DFT results

When SiBiTe3 [P-31m] is calculated with LDA, the lowest optical phonon frequency at Γ (imaginary shown as negative) is 22.98 1/cm.
We ran PBEsol on gahnite (zinc aluminate) (-0.75% [111] uniaxial strain) and found that its lowest optical phonon frequency at Γ (imaginary shown as negative) is 187.9 1/cm, its mean electronic dielectric constant ε∞ is 3.479, its n∞ (orientational average) is 1.865 and its birefringence n∥ − n⊥ relative to the optic axis is -0.006. As measured, unstrained ZnAl2O4 (gahnite, Fd-3m) has a refractive index of 1.8 (at 589 nm, approximate value).
When Al5P2As2Sb [Imm2] is calculated with r²SCAN, the lowest optical phonon frequency at Γ (imaginary shown as negative) is 72.07 1/cm, the κl,avg (300 K) is 30.74 W/(m·K) and the average lattice thermal conductivity of the isotopically pure crystal at room temperature is 31.02 W/(m·K).
We ran HSE06 on CaIrSn [P4/nmm] (+3% biaxial strain in the (001) plane, other dimensions held) and found that its lowest optical phonon frequency at Γ (imaginary shown as negative) is 85.23 1/cm.
When Hf2ZrSSe5 [Cm] ((001) plane strained biaxially by +2%, remaining dimensions unchanged) is calculated with MACE-MPA-0+D3(BJ) (machine-learned potential), the lowest optical phonon frequency at Γ (imaginary shown as negative) is 53.21 1/cm.
When Sn2STe3 [P-3m1] is calculated with rVV10, the lowest optical phonon frequency at Γ (imaginary shown as negative) is -86.93 1/cm.
We ran PBEsol on barium hexafluoronickelate(IV) [R-3] and found that its lowest optical phonon frequency at Γ (imaginary shown as negative) is 67.17 1/cm, its mean electronic dielectric constant ε∞ is 3.274 and its n∞ (orientational average) is 1.809.
When Y2Fe4Si3Ge [Amm2] (ε_biax = +2.4% in the (001) plane) is calculated with r²SCAN, the lowest optical phonon frequency at Γ (imaginary shown as negative) is 121.9 1/cm.
We ran r2SCAN+D3(BJ) on LHO [Fd-3m] (constrained to the Lu2Hf2O7 lattice) and found that its lowest optical phonon frequency at Γ (imaginary shown as negative) is 70.43 1/cm, its mean electronic dielectric constant ε∞ is 4.418, its n∞ (orientational average) is 2.102 and its birefringence n∥ − n⊥ relative to the optic axis is 0.000.
We ran EAM (force field) on Ti3Co2Cu [P4/mmm] (+3% biaxial strain in the (001) plane) and found that its lowest optical phonon frequency at Γ (imaginary shown as negative) is 127.7 1/cm.
We ran PBEsol on In2Ga2BAs5 [I-4m2] (+4.5% [110] uniaxial strain) and found that its lowest optical phonon frequency at Γ (imaginary shown as negative) is 43.29 1/cm.
We ran PET-OMat-S (machine-learned potential) on Sc2In2Y3N7 [R3m] and found that its lowest optical phonon frequency at Γ (imaginary shown as negative) is 56.02 1/cm, its κl,avg (300 K) is 5.655 W/(m·K), its κph(300 K) perpendicular to the c axis is 6.711 W/(m·K), its lattice thermal conductivity κL along c at room temperature is 3.541 W/(m·K) and its average lattice thermal conductivity of the isotopically pure crystal at room temperature is 5.657 W/(m·K).
When bismuth tellurium bromide [P2_1/m] is calculated with r2SCAN+D3(BJ), the lowest optical phonon frequency at Γ (imaginary shown as negative) is 29.40 1/cm.
We ran CHGNet 0.3.0 (machine-learned potential) on PtAu2 [C2/m] (+2.4% [100] uniaxial strain) and found that its lowest optical phonon frequency at Γ (imaginary shown as negative) is 43.71 1/cm.
We ran PET-MAD-S 1.6 (machine-learned potential) on SrCaPt2Mg [Imm2] (constrained to the SrCaPt2Ga lattice) and found that its lowest optical phonon frequency at Γ (imaginary shown as negative) is 76.92 1/cm.
When GeClBr [C2/m] is calculated with rVV10 (remark: doubtful: it relaxed to a cell whose proportions differ from the given one's by over 8%), the lowest optical phonon frequency at Γ (imaginary shown as negative) is 42.92 1/cm.
When CuInC4N4 [P-43m] is calculated with PBEsol, the lowest optical phonon frequency at Γ (imaginary shown as negative) is 63.65 1/cm, the mean electronic dielectric constant ε∞ is 2.771, the n∞ (orientational average) is 1.665 and the birefringence n∥ − n⊥ relative to the optic axis is 0.000.
When H4PbNCl3 [R3] is calculated with PET-MAD-S 1.6 (machine-learned potential), the lowest optical phonon frequency at Γ (imaginary shown as negative) is 59.36 1/cm.
When zirconium trisulphide [P2_1/m] (+1% [100] uniaxial strain) is calculated with LDA, the lowest optical phonon frequency at Γ (imaginary shown as negative) is 78.11 1/cm.
We ran LDA on Sn3InO [Pm-3m] ((001) plane strained biaxially by +2%, remaining dimensions unchanged) and found that its lowest optical phonon frequency at Γ (imaginary shown as negative) is -189.7 1/cm.
When MgCd4SeTe4 [Imm2] is calculated with PET-OMat-S (machine-learned potential), the lowest optical phonon frequency at Γ (imaginary shown as negative) is 30.53 1/cm.
When InAl2N3 [I-4m2] (+3% [110] uniaxial strain) is calculated with r²SCAN, the lowest optical phonon frequency at Γ (imaginary shown as negative) is 164.8 1/cm, the κl,avg (300 K) is 90.75 W/(m·K), the κph(300 K) perpendicular to the c axis is 109.8 W/(m·K) and the average lattice thermal conductivity of the isotopically pure crystal at room temperature is 91.31 W/(m·K).
We ran AM05 on MgGeN2 [P3m1] and found that its lowest optical phonon frequency at Γ (imaginary shown as negative) is 155.6 1/cm.
When InMnGaF6 [P312] (ε_biax = -1.5% in the (0001) plane) is calculated with PBEsol0, the lowest optical phonon frequency at Γ (imaginary shown as negative) is 52.85 1/cm.
We ran r²SCAN on scheelite-type lutetium vanadate [I4_1/a] (ε_biax = -0.5% in the (110) plane) and found that its lowest optical phonon frequency at Γ (imaginary shown as negative) is 114.1 1/cm, its mean electronic dielectric constant ε∞ is 4.864 and its n∞ (orientational average) is 2.206.
When PdCu [C2/m] (on the lattice of PdAu) is calculated with r²SCAN, the lowest optical phonon frequency at Γ (imaginary shown as negative) is 64.87 1/cm.
We ran PET-OMat-S (machine-learned potential) on CuSn2 [Fm-3m] and found that its lowest optical phonon frequency at Γ (imaginary shown as negative) is 99.68 1/cm.
When LaNi3Cu2 [P6/mmm] (-1.2% biaxial strain in the (0001) plane) is calculated with PET-OMat-S (machine-learned potential), the lowest optical phonon frequency at Γ (imaginary shown as negative) is 48.21 1/cm.
When HfZrIn [P4/nmm] is calculated with HISS, the lowest optical phonon frequency at Γ (imaginary shown as negative) is 77.14 1/cm.
We ran PBEsol on tricobalt nitride [P6_322] (ε_biax = -1.5% in the (11-20) plane) and found that its lowest optical phonon frequency at Γ (imaginary shown as negative) is 153.7 1/cm.
We ran PBEsol on Zn2Cd3Se2Te3 [Imm2] (under an applied pressure of 2 GPa) and found that its lowest optical phonon frequency at Γ (imaginary shown as negative) is 25.30 1/cm.
When BaSrSe2O6 [R-3] is calculated with r²SCAN, the lowest optical phonon frequency at Γ (imaginary shown as negative) is 71.10 1/cm.